DFT results

amorphous InGaZnO4, O atom (of a hydroxyl; neighbours Ga at 1.95 Å (which has 4 O), Ga at 2.07 Å (5 O), In at 2.53 Å (6 O); H at 0.981 Å; 0.98 Å from the defect) at interstitial H (charge -1; as a hydroxyl; nearest metals Ga at 2.5 Å, Ga at 2.5 Å, Zn at 2.6 Å, Zn at 3.0 Å and In at 3.3 Å)
functional: r2SCAN
remark: such values missed their lab check; a learned potential made the glass; it may ionize in a larger cell; metals trap two of the electrons, and in HSE06 such forms are almost never as stable as charge +1; includes a lasting rearrangement of the glass; the sign means little, as η is near 1
¹⁷O NMR quadrupolar coupling parameter C_Q: 5.96 MHz
EFG asymmetry parameter η: 0.91

H-covered Si(110), reaction Si2H6(g) + H* → SiH3* + SiH4(g) (exchange with a surface group; the molecule's Si atom gives one of its own H atoms to the leaving group, and takes the surface's) at a surface Si atom, 1.25 nm² cell
functional: ωB97M-V//r2SCAN+rVV10 with a CCSD(T) cluster correction
remark: not checked against measurements
transition-state energy relative to the adsorbed state: 1.97 eV
TS energy vs. separated reactants: 1.69 eV
barrier for the back reaction of the adsorbed products: 2.14 eV
overall energy barrier including desorption (largest rise from any state to a later one): 1.97 eV

the reaction Rh(CH2CHCHCH2)(Cp)* + O* → Rh(CH2CHCHCH)(Cp)* + OH* on Rh(111)
functional: r2SCAN+rVV10//rev-vdW-DF2
remark: this method puts whole depositions too far uphill; the slab's lower magnetic state isn't used
ΔEr (each adsorbed species calculated separately): -0.43 eV

Hf-doped rutile TiO2 (1 Hf replacing Ti in 8 formula units), film orientation: (001), biaxial strain: -2%, space group: C2/m, axes: ideal rutile cell with a ≤ b
functional: PBEsol on r2SCAN+rVV10 geometries
remark: this method missed its lab check
optical dielectric constant along the a axis: 7.07
high-frequency dielectric constant along b: 7.07
cc component of the high-frequency dielectric tensor ε∞: 8.11

OH-covered monoclinic HfO2(-111) (2.3 terminal OH nm⁻², 2.3 bridging OH nm⁻²), band of the torsion of OH bonded to Hf (mixed with the motion of the slab's own bonds; one mode per cell) at the reacting site before the step O-H* + Hf(OMe)4 → O-Hf(OMe)3* + MeOH, 1.3 nm² surface cell
functional: r2SCAN+rVV10
remark: not checked against measurements; less sure, as it couples to atoms that were held
IR intensity per cell with the field normal to the surface: 21 km/mol

reaction Mo(CH2CHCH2)Cp(CO)2* → Mo(CH2CHCH2)(CO)2* + (Cp)* on Mo(110) precovered with 11.4 H per nm², supercell area of 1.75 nm²
functional: harmonic transition-state theory on optB88-vdW//rev-vdW-DF2
remark: the same calculation in rev-vdW-DF2 missed its lab check on clean surfaces' barriers; a lower path may have been missed; only an estimate, as no saddle converged; may be too fast, as any rise to the separated fragments isn't counted; DFT didn't follow the whole path
log10 of the unblocked reaction probability per gas-surface encounter at 300 °C (no blocking by the layer): -9.8

methylated amorphous SiO2 (a model of SiOCH), with 2.8 Si-CH3 and 1.4 OH per nm², reaction O-H* + AlMe3 → O-AlMe2* + CH4 (AlMe3 = trimethylaluminium), 1.45 nm² cell
functional: r2SCAN+rVV10
remark: not checked against measurements; one patch of a glass that a learned potential made; the slab may have a lower form
reaction energy from the separated reactants to the adsorbed products: -2.30 eV
ΔE_rxn (separated reactants → separated products): -2.12 eV
E_des of the gaseous product: 0.18 eV

TaMoN (space group P4/nmm), r2SCAN structure
functional: HSE06
remark: the lattice has imaginary phonons at 295 K in one or more functionals
vF (Fermi-surface average): 9.47 ×10⁵ m/s

H-transfer step from adsorbed CH3CH(CH)NC(CH3)N to the Co(0001) surface, CH3CH(CH)NC(CH3)N* → CH3CH(C)NC(CH3)N* + H*
functional: rev-vdW-DF2
remark: not checked against measurements
ΔEr (each adsorbed species calculated separately): -0.21 eV

Cu(111) (clean surface), full inhibitor layer of butyltrihydroxysilane (bound by Si(nBu)(OH)3 → SiC4H11O3* + ½ H2), 1.48 nm² surface unit cell, packing density 5.4 molecules/nm²
functional: r2SCAN+rVV10
remark: some protons have moved
fractional surface coverage by the molecules' van der Waals spheres: 1
maximum opening diameter: 0.0 angstrom
average height of each molecule's highest atom above the surface: 8.9 angstrom

monolayer MoS2 with an adsorbed Au_5 cluster, most stable isomer not lying flat on the surface
functional: r2SCAN+rVV10
shortest Au-Au bond length in the cluster: 2.63 angstrom
minimum distance to surface S atoms: 2.32 angstrom
net Bader charge of the cluster: 0.09 e
net spin magnetisation of the cluster by Hirshfeld partitioning: 0.3 Bohr magnetons
cluster adhesion energy referenced to the unrelaxed gas-phase cluster in its supported shape (positive means bound): 2.49 eV

CrB-type CaSi
functional: LAK
remark: not checked against measurements
Sharvin conductance per unit area through the (001) plane: 0.260 ×10¹⁵ S/m²
Sharvin conductance per unit area through the (100) plane: 0.207 ×10¹⁵ S/m²
Sharvin conductance per unit area through the (010) plane: 0.140 ×10¹⁵ S/m²
Sharvin conductance per unit area through the (110) plane: 0.204 ×10¹⁵ S/m²
Sharvin conductance per unit area through the (101) plane: 0.244 ×10¹⁵ S/m²
Sharvin conductance per unit area through the (011) plane: 0.249 ×10¹⁵ S/m²

bare Ru(0001), reaction OctSH → C8H17S* + H* (by C-H scission; OctSH = 1-octanethiol), 1.57 nm² cell
functional: rev-vdW-DF2//r2SCAN+rVV10
remark: not checked against measurements
annealed-surface reaction energy, separated reactants to adsorbed products: -2.37 eV

sinoite (Si2N2O), C substitutional on N next to an O monovacancy, charge +2, spin 1/2, about C1 symmetry, nucleus: Si with 1 O at 1.61 Å, 2 N at 1.70 to 1.75 Å and 1 C at 1.80 Å, 1.8 Å from the atom with the most spin
functional: r2SCAN on HSE06 geometries
remark: the isotropic part lacks core polarization
Si-29 contact hyperfine constant: 36.1 MHz
anisotropic part b of the silicon-29 hyperfine interaction (where A∥ = a + 2b): -1.37 MHz

clean (10-10) surface of GaN, reacted MoO2Cl2 (split into ClMoO2 (on Ga and N) and Cl (on Ga)), coverage = 1.01/nm2
functional: r2SCAN on r2SCAN+rVV10 geometries
remark: other products may be lower
ΔE_vac (adsorbate-covered minus adsorbate-free surface): 0.59 eV

bixbyite In2O3 (space group No. 206), Hf substitutional on In, In site with C2 symmetry, charge state +1, free-carrier scattering neglected
functional: HSE06 (partly with r2SCAN force constants) + T-matrix and Boltzmann transport
remark: the same calculation in r2SCAN missed its lab check on dopants that give free carriers; the defect's scattering is probably a little low
defect density threshold for 10% suppression of κph at T = 300 K: 3e+20 cm^-3

a-In–Ga–Zn–O with cation ratio In:Ga:Zn = 5:1:6, Zn atom (bonded to 4 O; 2.23 Å from the defect) at interstitial H (charge +1; as a hydroxyl; nearest metals Zn at 2.2 Å, Zn at 2.3 Å, Zn at 2.4 Å, In at 2.8 Å and In at 2.9 Å)
functional: r2SCAN
remark: not checked against measurements; a learned potential made the glass; without the cell's charged background, about 0.2 eV higher per unit of positive charge; with the core hole its sign may differ
initial-state zinc 1s core-electron binding energy minus its mean value in the film without defects: 0.05 eV
initial-state chemical shift of the Zn 1s XPS binding energy from the same atom's defect-free value: 0.24 eV

monoclinic ZrO2 (space group No. 14)
functional: HSE06
minimum zirconium–oxygen separation r_min: 2.05 angstrom
Zr–O stretching force constant for the nearest O atom: 6.0 eV/Å²
Zr–O distance to the 2nd nearest O atom: 2.07 angstrom
Zr–O stretching force constant for the 2nd nearest O atom: 5.3 eV/Å²
Zr–O distance (3rd nearest O atom): 2.15 angstrom
Zr–O stretching force constant for the 3rd nearest O atom: 3.5 eV/Å²

an isolated pair of neutral Xe and Tl atoms, lowest electronic state found, spin-unrestricted
functional: scalar-relativistic r2SCAN
net unpaired electron count at an internuclear distance of 1.5 Å: 1
net unpaired electron count at an internuclear distance of 1.6 Å: 1
net unpaired electron count at an internuclear distance of 1.8 Å: 1
net unpaired electron count at an internuclear distance of 2 Å: 1
net unpaired electron count at an internuclear distance of 2.2 Å: 1
net unpaired electron count at an internuclear distance of 2.4 Å: 1

gaseous BeH2, name: beryllium dihydride
functional: ωB97M-V without VV10//ωB97X-D3(BJ)
remark: not checked against measurements
average static electronic dipole polarizability: 3.03 Å3

hydrogen abstraction from Ta(CH3CH(CH2)CH3)(CH3)3Cl* by the Al-terminated Al3Ta(110) surface to form Ta(CH3C(CH2)CH3)(CH3)3Cl* and H*
functional: RPBE//rev-vdW-DF2
remark: further bonds break past the saddle
activation barrier relative to the adsorbed reactant: 1.15 eV

the gas-phase dissociative ionization e⁻ + YH2(NH2) → YH(NH2) + H⁺ + 2 e⁻
functional: B2GP-PLYP-D3(BJ)//ωB97X-D3(BJ)
remark: not checked against measurements
thermochemical reaction threshold ΔE(0 K): 16.54 eV

initially bare wurtzite ZnO(10-10) with 0.7 O per 100 Å² replaced by S, reaction O(surface) + H2S(g) → S(surface) + H2O(g), 1.34 nm² supercell
functional: rev-vdW-DF2//r2SCAN+rVV10
remark: not checked against measurements
mean ΔE_rxn from zero up to this coverage: -1.15 eV

bare, unpassivated (001) surface of the C54 polymorph of TiSi2, Cl atom (in Cl2HSi; bonded to Si, and to Ti of the surface; one of 2 alike) of reacted SiHCl3 (split into Cl2HSi (on Si and Ti) and Cl (on Ti)), coverage = 0.64/nm2
functional: r2SCAN ΔSCF on r2SCAN+rVV10 geometries
remark: its lab check passed, but had no case like this; the thin slab distorts; the surface is metastable, as it has a lower form; other products may be lower
Cl 2p3/2 XPS peak position on a Fermi-referenced binding-energy scale calibrated with one measured line: 200.24 eV